First-principles data

1. a free-standing (111) film of 6 cation layers cut from polar orthorhombic (Pca21) Hf0.5Zr0.5O2, polar axis c, Hf and Zr in alternate planes, with 1 × (OH⁻ added on the positive face and H⁺ added on the negative face), doped with 1 Sr for Hf and 1 O vacancy per 45 Å² cell, dopants in the outermost cation layer at the polarization's positive face: PBEsol on r²SCAN+rVV10 geometries (remark: not checked against measurements; includes a lasting rearrangement of the host; sensitive to the arrangement of H) ΔE_vac(doped) − ΔE_vac(undoped) with ΔE_vac taken as positive minus negative polar face -0.94 eV
2. freestanding (001)-oriented monoclinic Hf0.5Zr0.5O2 (P21/c) thin film with a thickness of 6 cation layers, Hf and Zr in alternate planes, 2×1 cell, bare, doped with 1 N for O and 1 F for O per 53 Å² cell, dopants in the middle layers: LDA on r²SCAN+rVV10 geometries (remark: not checked against measurements; its sign can depend on which middle layer the dopants took) change in the vacuum-level step ΔE_vac due to doping (high-E_vac minus low-E_vac surface, labeled before doping) 0.38 eV